DFT results

Within r2SCAN, Cu2AgAu intermetallic (P4/mmm, No. 123) is found to have a free-carrier plasma frequency of 8.25 eV, a vF,rms of 11.8 ×10⁵ m/s, a product of electrical resistivity ρ and carrier mean free path λ of 8.93 ×10⁻¹⁶ Ω m², a lowest plasma frequency ωp of 8.12 eV, a maximum Drude plasma frequency of 8.32 eV and a ρλ along the most favorable axis of 8.83 ×10⁻¹⁶ Ω m².
Within r2SCAN, CuAgAu2 intermetallic (P4/mmm, No. 123) is found to have a free-carrier plasma frequency of 7.96 eV, a vF,rms of 12.1 ×10⁵ m/s, a product of electrical resistivity ρ and carrier mean free path λ of 9.84 ×10⁻¹⁶ Ω m², a lowest plasma frequency ωp of 7.76 eV, a maximum Drude plasma frequency of 8.07 eV and a ρλ along the most favorable axis of 9.48 ×10⁻¹⁶ Ω m².
the strontium copper silicide SrCu2Si (Cmcm, No. 63) was studied in r2SCAN, where its free-carrier plasma frequency equals 5.05 eV, its vF,rms equals 6.44 ×10⁵ m/s, its product of electrical resistivity ρ and carrier mean free path λ equals 13.1 ×10⁻¹⁶ Ω m², its lowest plasma frequency ωp equals 4.45 eV, its maximum Drude plasma frequency equals 5.37 eV and its ρλ along the most favorable axis equals 11.3 ×10⁻¹⁶ Ω m².
TiMnPt6 intermetallic (P4/mmm, No. 123) was studied in r2SCAN, where its free-carrier plasma frequency equals 4.58 eV, its vF,rms equals 4.25 ×10⁵ m/s, its product of electrical resistivity ρ and carrier mean free path λ equals 11.0 ×10⁻¹⁶ Ω m², its lowest plasma frequency ωp equals 4.14 eV, its maximum Drude plasma frequency equals 4.79 eV and its ρλ along the most favorable axis equals 10.3 ×10⁻¹⁶ Ω m².
La2MgAu3Ga4 intermetallic (P-4m2, No. 115) was studied in r2SCAN, where its free-carrier plasma frequency equals 4.76 eV, its vF,rms equals 6.48 ×10⁵ m/s, its product of electrical resistivity ρ and carrier mean free path λ equals 14.7 ×10⁻¹⁶ Ω m², its lowest plasma frequency ωp equals 3.99 eV, its maximum Drude plasma frequency equals 5.11 eV and its ρλ along the most favorable axis equals 12.9 ×10⁻¹⁶ Ω m².
Within r2SCAN, Ca3Ag4Au4 intermetallic (Immm, No. 71) is found to have a free-carrier plasma frequency of 4.16 eV, a vF,rms of 6.79 ×10⁵ m/s, a product of electrical resistivity ρ and carrier mean free path λ of 20.4 ×10⁻¹⁶ Ω m², a lowest plasma frequency ωp of 3.73 eV, a maximum Drude plasma frequency of 4.74 eV and a ρλ along the most favorable axis of 16.8 ×10⁻¹⁶ Ω m².
the holmium molybdenum carbide HoMoC2 (Pnma, No. 62) was studied in r2SCAN, where its free-carrier plasma frequency equals 3.31 eV, its vF,rms equals 4.05 ×10⁵ m/s, its product of electrical resistivity ρ and carrier mean free path λ equals 20.1 ×10⁻¹⁶ Ω m², its lowest plasma frequency ωp equals 2.77 eV, its maximum Drude plasma frequency equals 3.89 eV and its ρλ along the most favorable axis equals 15.8 ×10⁻¹⁶ Ω m².
Within r2SCAN, Ca2NiRhGa intermetallic (Imm2, No. 44) is found to have a free-carrier plasma frequency of 4.65 eV, a vF,rms of 5.77 ×10⁵ m/s, a product of electrical resistivity ρ and carrier mean free path λ of 13.9 ×10⁻¹⁶ Ω m², a lowest plasma frequency ωp of 3.60 eV, a maximum Drude plasma frequency of 5.90 eV and a ρλ along the most favorable axis of 9.39 ×10⁻¹⁶ Ω m².
Within r2SCAN, Sc2ZrGa4 (Immm) is found to have a free-carrier plasma frequency of 2.92 eV, a vF,rms of 3.51 ×10⁵ m/s, a product of electrical resistivity ρ and carrier mean free path λ of 21.4 ×10⁻¹⁶ Ω m², a lowest plasma frequency ωp of 1.87 eV, a maximum Drude plasma frequency of 3.62 eV and a ρλ along the most favorable axis of 14.1 ×10⁻¹⁶ Ω m².
Within r2SCAN, Pt9Cu2Ag intermetallic (P4/mmm, No. 123) is found to have a free-carrier plasma frequency of 5.80 eV, a vF,rms of 4.78 ×10⁵ m/s, a product of electrical resistivity ρ and carrier mean free path λ of 8.00 ×10⁻¹⁶ Ω m², a lowest plasma frequency ωp of 5.66 eV, a maximum Drude plasma frequency of 5.86 eV and a ρλ along the most favorable axis of 7.88 ×10⁻¹⁶ Ω m².
Within r2SCAN, Sc2Mg2Pd3 intermetallic (R-3m, No. 166) is found to have a free-carrier plasma frequency of 4.27 eV, a vF,rms of 4.78 ×10⁵ m/s, a product of electrical resistivity ρ and carrier mean free path λ of 14.5 ×10⁻¹⁶ Ω m², a lowest plasma frequency ωp of 3.86 eV, a maximum Drude plasma frequency of 4.46 eV and a ρλ along the most favorable axis of 13.4 ×10⁻¹⁶ Ω m².
the barium palladium phosphide Ba3Pd2P3 (Cmcm, No. 63) was studied in r2SCAN+rVV10, where its free-carrier plasma frequency equals 2.03 eV, its vF,rms equals 3.94 ×10⁵ m/s, its product of electrical resistivity ρ and carrier mean free path λ equals 51.3 ×10⁻¹⁶ Ω m², its lowest plasma frequency ωp equals 0.46 eV, its maximum Drude plasma frequency equals 3.02 eV and its ρλ along the most favorable axis equals 24.2 ×10⁻¹⁶ Ω m².
the cerium palladium antimonide CePdSb2 (P4/nmm, No. 129) was studied in r2SCAN, where its free-carrier plasma frequency equals 2.79 eV, its vF,rms equals 3.20 ×10⁵ m/s, its product of electrical resistivity ρ and carrier mean free path λ equals 23.9 ×10⁻¹⁶ Ω m², its lowest plasma frequency ωp equals 1.58 eV, its maximum Drude plasma frequency equals 3.23 eV and its ρλ along the most favorable axis equals 18.4 ×10⁻¹⁶ Ω m².
the yttrium ruthenium iridium germanide Y2Ru3IrGe4 (P-4m2, No. 115) was studied in r2SCAN, where its free-carrier plasma frequency equals 4.30 eV, its vF,rms equals 5.52 ×10⁵ m/s, its product of electrical resistivity ρ and carrier mean free path λ equals 15.8 ×10⁻¹⁶ Ω m², its lowest plasma frequency ωp equals 3.59 eV, its maximum Drude plasma frequency equals 5.44 eV and its ρλ along the most favorable axis equals 10.6 ×10⁻¹⁶ Ω m².
Within r2SCAN, Mo2Ga3Al4 intermetallic (C2/m, No. 12) is found to have a free-carrier plasma frequency of 2.99 eV, a vF,rms of 4.15 ×10⁵ m/s, a product of electrical resistivity ρ and carrier mean free path λ of 24.3 ×10⁻¹⁶ Ω m², a lowest plasma frequency ωp of 2.83 eV, a maximum Drude plasma frequency of 3.08 eV and a ρλ along the most favorable axis of 23.3 ×10⁻¹⁶ Ω m².
Ca2Pd12P7 (P-3) was studied in r2SCAN, where its free-carrier plasma frequency equals 2.56 eV, its vF,rms equals 2.69 ×10⁵ m/s, its product of electrical resistivity ρ and carrier mean free path λ equals 22.1 ×10⁻¹⁶ Ω m², its lowest plasma frequency ωp equals 2.31 eV, its maximum Drude plasma frequency equals 3.00 eV and its ρλ along the most favorable axis equals 17.2 ×10⁻¹⁶ Ω m².
ScFe6Sn6 intermetallic (P6/mmm, No. 191) was studied in r2SCAN, where its free-carrier plasma frequency equals 2.29 eV, its vF,rms equals 2.68 ×10⁵ m/s, its product of electrical resistivity ρ and carrier mean free path λ equals 27.5 ×10⁻¹⁶ Ω m², its lowest plasma frequency ωp equals 2.13 eV, its maximum Drude plasma frequency equals 2.57 eV and its ρλ along the most favorable axis equals 26.1 ×10⁻¹⁶ Ω m².
Within r2SCAN, Sc2TiAl3 intermetallic (P63/mmc, No. 194) is found to have a free-carrier plasma frequency of 2.30 eV, a vF,rms of 2.24 ×10⁵ m/s, a product of electrical resistivity ρ and carrier mean free path λ of 22.6 ×10⁻¹⁶ Ω m², a lowest plasma frequency ωp of 1.98 eV, a maximum Drude plasma frequency of 2.83 eV and a ρλ along the most favorable axis of 15.1 ×10⁻¹⁶ Ω m².
Within r2SCAN, VPd2Au intermetallic (Cmcm, No. 63) is found to have a free-carrier plasma frequency of 3.70 eV, a vF,rms of 3.47 ×10⁵ m/s, a product of electrical resistivity ρ and carrier mean free path λ of 13.2 ×10⁻¹⁶ Ω m², a lowest plasma frequency ωp of 2.50 eV, a maximum Drude plasma frequency of 4.20 eV and a ρλ along the most favorable axis of 10.2 ×10⁻¹⁶ Ω m².
Pr3Ni2Ga2 intermetallic (Pbcm, No. 57) was studied in r2SCAN, where its free-carrier plasma frequency equals 1.66 eV, its vF,rms equals 1.97 ×10⁵ m/s, its product of electrical resistivity ρ and carrier mean free path λ equals 38.2 ×10⁻¹⁶ Ω m², its lowest plasma frequency ωp equals 1.28 eV, its maximum Drude plasma frequency equals 1.83 eV and its ρλ along the most favorable axis equals 32.5 ×10⁻¹⁶ Ω m².
La4Ni intermetallic (I4/m, No. 87) was studied in r2SCAN, where its free-carrier plasma frequency equals 2.70 eV, its vF,rms equals 3.04 ×10⁵ m/s, its product of electrical resistivity ρ and carrier mean free path λ equals 22.0 ×10⁻¹⁶ Ω m², its lowest plasma frequency ωp equals 2.68 eV, its maximum Drude plasma frequency equals 2.75 eV and its ρλ along the most favorable axis equals 20.1 ×10⁻¹⁶ Ω m².
Within r2SCAN, Ti2Zn2GaAl intermetallic (P-6m2, No. 187) is found to have a free-carrier plasma frequency of 2.78 eV, a vF,rms of 3.60 ×10⁵ m/s, a product of electrical resistivity ρ and carrier mean free path λ of 24.6 ×10⁻¹⁶ Ω m², a lowest plasma frequency ωp of 2.07 eV, a maximum Drude plasma frequency of 3.82 eV and a ρλ along the most favorable axis of 13.9 ×10⁻¹⁶ Ω m².
Ni3InGa2 intermetallic (P6/mmm, No. 191) was studied in r2SCAN, where its free-carrier plasma frequency equals 5.43 eV, its vF,rms equals 6.11 ×10⁵ m/s, its product of electrical resistivity ρ and carrier mean free path λ equals 11.6 ×10⁻¹⁶ Ω m², its lowest plasma frequency ωp equals 3.24 eV, its maximum Drude plasma frequency equals 8.21 eV and its ρλ along the most favorable axis equals 5.75 ×10⁻¹⁶ Ω m².
La2Mg3Zn2 intermetallic (C2/m, No. 12) was studied in r2SCAN, where its free-carrier plasma frequency equals 2.96 eV, its vF,rms equals 3.94 ×10⁵ m/s, its product of electrical resistivity ρ and carrier mean free path λ equals 24.1 ×10⁻¹⁶ Ω m², its lowest plasma frequency ωp equals 2.73 eV, its maximum Drude plasma frequency equals 3.32 eV and its ρλ along the most favorable axis equals 20.0 ×10⁻¹⁶ Ω m².
Within r2SCAN, Y2Pt3Al4Ge (P-4m2) is found to have a free-carrier plasma frequency of 4.72 eV, a vF,rms of 5.67 ×10⁵ m/s, a product of electrical resistivity ρ and carrier mean free path λ of 13.8 ×10⁻¹⁶ Ω m², a lowest plasma frequency ωp of 2.67 eV, a maximum Drude plasma frequency of 5.46 eV and a ρλ along the most favorable axis of 10.5 ×10⁻¹⁶ Ω m².
Ca2Pt2InGa3 (Cm) was studied in r2SCAN, where its free-carrier plasma frequency equals 4.89 eV, its vF,rms equals 6.72 ×10⁵ m/s, its product of electrical resistivity ρ and carrier mean free path λ equals 14.6 ×10⁻¹⁶ Ω m², its lowest plasma frequency ωp equals 4.06 eV, its maximum Drude plasma frequency equals 5.43 eV and its ρλ along the most favorable axis equals 12.0 ×10⁻¹⁶ Ω m².
Within r2SCAN, ZrNbPd intermetallic (P4/nmm, No. 129) is found to have a free-carrier plasma frequency of 4.15 eV, a vF,rms of 4.42 ×10⁵ m/s, a product of electrical resistivity ρ and carrier mean free path λ of 13.1 ×10⁻¹⁶ Ω m², a lowest plasma frequency ωp of 3.92 eV, a maximum Drude plasma frequency of 4.26 eV and a ρλ along the most favorable axis of 12.4 ×10⁻¹⁶ Ω m².
Within r2SCAN, Ti7SiN8 (Fm-3m, No. 225) is found to have a free-carrier plasma frequency of 5.30 eV, a vF,rms of 4.54 ×10⁵ m/s and a product of electrical resistivity ρ and carrier mean free path λ of 8.39 ×10⁻¹⁶ Ω m².
Within r2SCAN, the yttrium palladium phosphide YPdP (P63/mmc, No. 194) is found to have a free-carrier plasma frequency of 2.86 eV, a vF,rms of 4.23 ×10⁵ m/s, a product of electrical resistivity ρ and carrier mean free path λ of 30.4 ×10⁻¹⁶ Ω m², a lowest plasma frequency ωp of 2.06 eV, a maximum Drude plasma frequency of 3.18 eV and a ρλ along the most favorable axis of 26.5 ×10⁻¹⁶ Ω m².
the manganese rhodium arsenide MnRh2As (Immm, No. 71) was studied in r2SCAN, where its free-carrier plasma frequency equals 4.77 eV, its vF,rms equals 6.20 ×10⁵ m/s, its product of electrical resistivity ρ and carrier mean free path λ equals 14.4 ×10⁻¹⁶ Ω m², its lowest plasma frequency ωp equals 3.64 eV, its maximum Drude plasma frequency equals 6.17 eV and its ρλ along the most favorable axis equals 9.09 ×10⁻¹⁶ Ω m².
Within r2SCAN, Zr2Co3Ga4 intermetallic (Fmmm, No. 69) is found to have a free-carrier plasma frequency of 2.69 eV, a vF,rms of 2.63 ×10⁵ m/s, a product of electrical resistivity ρ and carrier mean free path λ of 20.5 ×10⁻¹⁶ Ω m², a lowest plasma frequency ωp of 2.07 eV, a maximum Drude plasma frequency of 3.18 eV and a ρλ along the most favorable axis of 16.3 ×10⁻¹⁶ Ω m².
Sr2LaPd4Sn3 (P-4m2) was studied in r2SCAN, where its free-carrier plasma frequency equals 3.07 eV, its vF,rms equals 4.35 ×10⁵ m/s, its product of electrical resistivity ρ and carrier mean free path λ equals 23.9 ×10⁻¹⁶ Ω m², its lowest plasma frequency ωp equals 1.67 eV, its maximum Drude plasma frequency equals 3.57 eV and its ρλ along the most favorable axis equals 17.9 ×10⁻¹⁶ Ω m².